{"formula": "the aqueous reaction SiF(SiH3)3 + H2O2 → HF + Si(OOH)(SiH3)3", "case": "undissociated molecules at 1 mol/L in pure water, no explicit solvent", "xc": "PBE0-D3(BJ)/SMD//B3LYP-D4", "remark": "checked against only a few measurements; the continuum hydrates HF too weakly", "ΔG at 25 °C [kJ mol⁻¹]": 44.2}
{"formula": "reaction of Nb(O)(OH)2(ONb(O)(OH)2) with HCl in water to yield Nb(O)Cl(OH)2 and Nb(O)(OH)3", "case": "un-ionized molecules at 1 M in pure water, without explicit solvation", "xc": "ωB97M-V/SMD//B3LYP-D4", "remark": "checked against only a few measurements", "ΔG at 25 °C [kJ mol⁻¹]": -17.2, "change in electronic energy on reaction [kJ mol⁻¹]": -12.2}
{"formula": "solution-phase reaction H2O2 + Si2H6 → H2O + SiH3(OSiH3) (solvent: water)", "case": "un-ionized molecules at 1 M in pure water, without explicit solvation", "xc": "r2SCAN-D4/SMD//B3LYP-D4", "remark": "checked against only a few measurements", "ΔG at 25 °C [kJ mol⁻¹]": -489.2}
{"formula": "aqueous reaction H15FSi10 (SMILES F[Si]12[SiH2][SiH]3[SiH2][SiH]([SiH2][SiH]([SiH2]3)[SiH2]1)[SiH2]2) + H2O → H17FOSi10 (SMILES O[Si]1(F)[SiH2][SiH]2[SiH2][SiH]([SiH3])[SiH2][SiH]([SiH2]2)[SiH2]1)", "case": "un-ionized molecules at 1 M in pure water, without explicit solvation", "xc": "r2SCAN-D4/SMD//B3LYP-D4", "remark": "checked against only a few measurements", "ΔG at 25 °C [kJ mol⁻¹]": -51.3}
{"formula": "solution-phase reaction H2O2 + Si(GeH3)(OSiH3)3 → H2O + Si(OGeH3)(OSiH3)3 (solvent: water)", "case": "un-ionized molecules at 1 M in pure water, without explicit solvation", "xc": "r2SCAN-D4/SMD//B3LYP-D4", "remark": "checked against only a few measurements", "ΔG at 25 °C [kJ mol⁻¹]": -466.6}
{"formula": "reaction of P(O)(OH)2(OP(O)(OH)2) with HF in water to yield P(O)F(OH)2 and H3PO4", "case": "un-ionized molecules at 1 M in pure water, without explicit solvation", "xc": "PBE0-D3(BJ)/SMD//B3LYP-D4", "remark": "checked against only a few measurements; the continuum hydrates HF too weakly", "ΔG at 25 °C [kJ mol⁻¹]": -32.7}
{"formula": "aqueous reaction HCl + [Si(OH)3(OGa(OH)3)]⁻ → Si(OH)4 + [GaCl(OH)3]⁻", "case": "un-ionized molecules at 1 M in pure water, without explicit solvation", "xc": "DLPNO-CCSD(T)/CBS//B3LYP-D4 plus ωB97M-V/SMD solvation", "remark": "checked against only a few measurements", "ΔG at 25 °C [kJ mol⁻¹]": -57.4}
{"formula": "aqueous reaction H3PO4 + In(OH)2(OInF(OH)(H2O))(H2O) → P(O)(OH)2(OInF(OH)(H2O)) + In(OH)3(H2O)", "case": "un-ionized molecules at 1 M in pure water, without explicit solvation", "xc": "PBE0-D3(BJ)/SMD//B3LYP-D4", "remark": "checked against only a few measurements", "ΔG at 25 °C [kJ mol⁻¹]": -5.6}
{"formula": "solution-phase reaction H2O2 + Si(OH)4 → H2O + Si(OH)3(OOH) (solvent: water)", "case": "un-ionized molecules at 1 M in pure water, without explicit solvation", "xc": "LC-ωPBE-D3(BJ)/SMD//B3LYP-D4", "remark": "checked against only a few measurements", "ΔG at 25 °C [kJ mol⁻¹]": 26.2}
{"formula": "solution-phase reaction CH3C(O)OOH + SiH(OH)3 → CH3COOH + Si(OH)4 (solvent: water)", "case": "un-ionized molecules at 1 M in pure water, without explicit solvation", "xc": "ωB97M-V/SMD//B3LYP-D4", "remark": "checked against only a few measurements", "ΔG at 25 °C [kJ mol⁻¹]": -449.2, "change in electronic energy on reaction [kJ mol⁻¹]": -458.7}
{"formula": "reaction of Zr(OH)3(OHf(OH)3) with H2O in water to yield Hf(OH)4 and Zr(OH)4", "case": "un-ionized molecules at 1 M in pure water, without explicit solvation", "xc": "r2SCAN-D4/SMD//B3LYP-D4", "remark": "checked against only a few measurements", "ΔG at 25 °C [kJ mol⁻¹]": 5.6}
{"formula": "solution-phase reaction SiF2(CH2SiH3)2 + H2O → SiH3(CH3) + SiF2(OH)(CH2SiH3) (solvent: water)", "case": "un-ionized molecules at 1 M in pure water, without explicit solvation", "xc": "r2SCAN-D4/SMD//B3LYP-D4", "remark": "checked against only a few measurements", "ΔG at 25 °C [kJ mol⁻¹]": -97.6}
{"formula": "solution-phase reaction HF + Ti(OH)3(NH2) → NH3 + TiF(OH)3 (solvent: water)", "case": "un-ionized molecules at 1 M in pure water, without explicit solvation", "xc": "LC-ωPBE-D3(BJ)/SMD//B3LYP-D4", "remark": "checked against only a few measurements; the continuum hydrates HF too weakly", "ΔG at 25 °C [kJ mol⁻¹]": -60.3}
{"formula": "aqueous reaction HF + [BF2(OH)(OSiH3)]⁻ → [BF3(OH)]⁻ + SiH3(OH)", "case": "un-ionized molecules at 1 M in pure water, without explicit solvation", "xc": "r2SCAN-D4/SMD//B3LYP-D4", "remark": "ωB97M-V favors borates' fluorination far too much, to judge by measurements; the continuum hydrates HF too weakly; continuum solvation is poor at so high a charge", "ΔG at 25 °C [kJ mol⁻¹]": -47.3}
{"formula": "the aqueous reaction H3PO4 + [Si(OH)3(OB(OH)3)]⁻ → Si(OH)3(OP(O)(OH)2) + [B(OH)4]⁻", "case": "undissociated molecules at 1 mol/L in pure water, no explicit solvent", "xc": "ωB97M-V/SMD//B3LYP-D4", "remark": "checked against only a few measurements", "ΔG at 25 °C [kJ mol⁻¹]": 18.6, "change in electronic energy on reaction [kJ mol⁻¹]": 20.8}
{"formula": "reaction of SiF(NHSiH3)3 with H3PO4 in aqueous solution to form SiH3(NH2) and SiF(NHSiH3)2(OP(O)(OH)2)", "case": "un-ionized molecules at 1 M in pure water, without explicit solvation", "xc": "DLPNO-CCSD(T)/CBS//B3LYP-D4 plus ωB97M-V/SMD solvation", "remark": "checked against only a few measurements", "ΔG at 25 °C [kJ mol⁻¹]": -29.2}
{"formula": "solution-phase reaction H2O + S(GeH3)(GeH2OH) → GeH2(OH)2 + SH(GeH3) (solvent: water)", "case": "un-ionized molecules at 1 M in pure water, without explicit solvation", "xc": "LC-ωPBE-D3(BJ)/SMD//B3LYP-D4", "remark": "checked against only a few measurements", "ΔG at 25 °C [kJ mol⁻¹]": 9.9}
{"formula": "reaction of Ti(OH)3(OTi(OH)3) with HCl in water to yield TiCl(OH)3 and Ti(OH)4", "case": "un-ionized molecules at 1 M in pure water, without explicit solvation", "xc": "r2SCAN-D4/SMD//B3LYP-D4", "remark": "checked against only a few measurements", "ΔG at 25 °C [kJ mol⁻¹]": -23.1}
{"formula": "solution-phase reaction CH3C(O)OOH + SiH(OH)(SiH3)(OSiH3) → CH3COOH + Si(OH)2(SiH3)(OSiH3) (solvent: water)", "case": "un-ionized molecules at 1 M in pure water, without explicit solvation", "xc": "ωB97M-V/C-PCM//B3LYP-D4", "remark": "checked against only a few measurements", "ΔG at 25 °C [kJ mol⁻¹]": -449.3}
{"formula": "solution-phase reaction HF + SiH(GeH3)(SiH3)2 → SiHF(GeH3)(SiH3) + SiH4 (solvent: water)", "case": "un-ionized molecules at 1 M in pure water, without explicit solvation", "xc": "ωB97M-V/C-PCM//B3LYP-D4", "remark": "checked against only a few measurements", "ΔG at 25 °C [kJ mol⁻¹]": -94.7}
{"formula": "aqueous reaction H2SO4 + Ga(OH)2(OGa(OH)2(H2O))(H2O) → S(O)2(OH)(OGa(OH)2(H2O)) + Ga(OH)3(H2O)", "case": "un-ionized molecules at 1 M in pure water, without explicit solvation", "xc": "ωB97M-V/C-PCM//B3LYP-D4", "remark": "checked against only a few measurements", "ΔG at 25 °C [kJ mol⁻¹]": 6.6}
{"formula": "the aqueous reaction H3PO4 + SiH(OH)(SiH3)2 → H2O + P(O)(OH)2(OSiH(SiH3)2)", "case": "undissociated molecules at 1 mol/L in pure water, no explicit solvent", "xc": "ωB97M-V/SMD//B3LYP-D4", "remark": "checked against only a few measurements", "ΔG at 25 °C [kJ mol⁻¹]": 2.0, "change in electronic energy on reaction [kJ mol⁻¹]": -19.8}
{"formula": "solution-phase reaction H2O2 + Ga(OH)2(AsH2)(H2O) → H2O + Ga(OH)2(OAsH2)(H2O) (solvent: water)", "case": "un-ionized molecules at 1 M in pure water, without explicit solvation", "xc": "DLPNO-CCSD(T)/CBS//B3LYP-D4 plus ωB97M-V/SMD solvation", "remark": "checked against only a few measurements", "ΔG at 25 °C [kJ mol⁻¹]": -316.4}
{"formula": "aqueous reaction H2O + [SiH(OH)(BH3)(SiH3)]⁻ → [Si(OH)2(BH3)(SiH3)]⁻ + H2", "case": "un-ionized molecules at 1 M in pure water, without explicit solvation", "xc": "DLPNO-CCSD(T)/CBS//B3LYP-D4 plus ωB97M-V/SMD solvation", "remark": "checked against only a few measurements", "ΔG at 25 °C [kJ mol⁻¹]": -72.8}